According to DFT (LDA), a neutral titanium vacancy (V_Ti) in TiNi₂Al (P6₃/mmc) (supercell size: 32 atoms) has a near-Fermi-level density of states (DOS, window half-width ≈ 0.4 eV) of 0.742 states/eV per atom.

According to r2SCAN+SOC, Sc₈GeAs₅ (I-4) has a near-Fermi-level density of states (DOS, window half-width ≈ 0.4 eV) of 0.859 states/eV per atom.

At the DFT-r2SCAN level, a neutral Sb-on-Fe antisite in Ca2FeSbO6 (P21/c) (40-atom cell) (remark: not the ground state) shows a mean radial displacement of the defect's first coordination shell (positive outward) of -0.046 Å and a maximum change in position of a host atom of 0.139 Å.

According to DFT-PBEsol, substitutional lithium on the iron site (Li_Fe) in MnFe₂Si (Fm-3m) (1 out of 16) has a substitutional energy of 0.71 eV.

At the DFT-PBEsol level, Sc₄Ni₄GaSi₃ (P2/m) shows a heat of formation of -0.78 eV per atom.

At the HSE12s level, the (10-11) surface of sodium manganese trichloride (NaMnCl₃) (R-3) (21.6 Å thick) shows an electron affinity χ of 2.12 eV.

According to DFT-r2SCAN, a neutral carbon vacancy (V_C) (next to 3 Hf and 3 Mo) in Hf₃MoC₂Si₂ (P3m1) (32-atom simulation cell, with respect to the elemental phases) has a defect formation enthalpy ΔHf of 2.06 eV.

At the DFT-r2SCAN level, KNi₂Te₂ (Fmmm) shows a near-Fermi-level density of states (DOS, window half-width ≈ 0.4 eV) of 0.983 states/eV per atom.

At the SevenNet-0 (machine-learned potential) level, Zn substituting for Fe (next to 3 Co, 7 Fe and 4 Ga) in Fe4CoGa2 (R-3m) (1 in 16) shows a substitutional energy of 0.38 eV.

According to DFT-PBEsol, substitutional niobium on the gallium site (Nb_Ga) in Ga₂S₂Te (I4₁md) (1 out of 16) has a net spin magnetisation per cell of 2 Bohr magnetons and a maximum local spin moment of 1.053 Bohr magnetons.

At the r2SCAN+SOC level, substitutional indium on the silver site (In_Ag) in ordered Sr₀.₇₅Ca₀.₂₅Ag (P4/mmm) (1 out of 16) (remark: doubtful: it includes the strain energy of another functional's geometry) shows a substitutional energy of -0.58 eV.

At the DFT-r2SCAN level, a NaAgCdSe₂(11-20) slab (P3m1) (4.3 Å thick) shows an electron affinity χ of 2.53 eV.

At the DFT-HSE06 level, Nb₅V (C2/m) shows a calculated band gap of 0.00 eV.

According to DFT-HSE06, a Ta₄SiSe₈(001) slab (F-43m) (5.2 Å thick) (remark: doubtful: it includes the strain energy of another functional's geometry) has an E_surf of 0.24 J/m².

At the DFT-PBEsol level, a neutral O interstitial in Zr4CO (Pnc2) (24-atom cell, from the pure elements) shows a defect formation enthalpy ΔHf of -5.36 eV.

According to PET-OMat-S (machine-learned potential), MgCd₂Hg₂S₅ (I-4m2) has a heat of formation of -0.59 eV per atom.

According to r2SCAN+D4+SOC, the (001) surface of Sb5Se8 (F-43m) (11.7 Å film) has a near-Fermi-level density of states (DOS, window half-width ≈ 0.2 eV) of 0.319 states/eV per atom.

According to DFT-r2SCAN, LaRh₂GaGe (I4mm) has a near-Fermi-level density of states (DOS, window half-width ≈ 0.4 eV) of 0.474 states/eV per atom.

At the DFT-HSE06 level, a MoCu(110) slab (P4/mmm) (9.1 Å thick) shows a near-Fermi-level density of states (DOS, window half-width ≈ 0.2 eV) of 0.817 states/eV per atom.

At the DFT-PBEsol level, a neutral arsenic vacancy (V_As) (next to 4 In) in In₂Al₃PAs₄ (R3m) (supercell size: 40 atoms) (remark: doubtful: the moment doesn't fit the electron count, so bands are partly filled on this k-mesh) shows a net spin magnetisation per cell of 0.555 Bohr magnetons and a maximum local spin moment of 0.047 Bohr magnetons.

According to N12, a neutral phosphorus vacancy (V_P) (site 4 of 5) in In₇P₅Sb₂ (R3m) (42-atom simulation cell, with respect to the elemental phases) (remark: doubtful: it includes the strain energy of another functional's geometry) has a defect formation enthalpy ΔHf of 2.45 eV.

At the DFT (LDA) level, the (001) surface of WCr (Imma) (17.0 Å film) (remark: doubtful: it includes the strain energy of another functional's geometry) shows an E_surf of 3.50 J/m².

According to DFT-HSE06, a neutral sulfur vacancy (V_S) (2-fold site) in TlPS₃ (Immm) (supercell size: 40 atoms) has a mean radial displacement of the defect's first coordination shell (positive outward) of -0.090 Å and a maximum change in position of a host atom of 0.513 Å.

According to r2SCAN-L, Y₅Al₃C₄ (P4/mbm) has a near-Fermi-level density of states (DOS, window half-width ≈ 0.4 eV) of 0.292 states/eV per atom.

According to DFT-r2SCAN, the (10-10) surface of Sc3Pt2Ga3 (P-62m) (12.2 Å film) has a near-Fermi-level density of states (DOS, window half-width ≈ 0.2 eV) of 0.486 states/eV per atom.

At the DFT-r2SCAN level, a neutral zirconium vacancy (V_Zr) (13-fold site) in Zr₃S (P1) (supercell size: 32 atoms) shows a mean radial displacement of the defect's first coordination shell (positive outward) of -0.022 Å and a maximum change in position of a host atom of 0.266 Å.

At the MACE-MPA-0 (machine-learned potential) level, a neutral Pt-on-Zn antisite in Pt3Pd3Zn (P63/m) (28-atom cell, from the pure elements) shows a defect formation enthalpy ΔHf of 1.27 eV.

According to DFT (LDA), a sheet of ZrSnS4 (C2/c) (1 layer) has a hole conductivity effective mass (directional harmonic mean) of 0.402 m0.

According to DFT-PBEsol, substitutional nitrogen on the oxygen site (N_O) in barium cuprate (BaCuO₂) (P4/mmm) (1 out of 16) (remark: doubtful) has a near-Fermi-level density of states (DOS, window half-width ≈ 0.4 eV) of 0.405 states/eV per atom.

At the PET-OMat-S (machine-learned potential) level, Y5ScCu4 (P4/mmm) shows a C44 of 35.42 GPa, a Poisson's ratio from the Hill-averaged bulk and shear moduli of 0.289, an aggregate compressional wave velocity VP of 4.224 km s⁻¹, a transverse wave speed cT in a polycrystalline solid of 2.301 km s⁻¹ and a Debye temperature (elastic) of 271.0 K.

At the MS1 level, niobium monoxide (NbO) (Pm-3m) shows a near-Fermi-level density of states (DOS, window half-width ≈ 0.4 eV) of 0.371 states/eV per atom.

According to DFT-r2SCAN, a neutral magnesium interstitial (Mgᵢ) in MgNiSi (P4/nmm) (supercell size: 48 atoms) (remark: doubtful: a label or description may not fit the structure that was computed) has a near-Fermi-level density of states (DOS, window half-width ≈ 0.4 eV) of 0.467 states/eV per atom.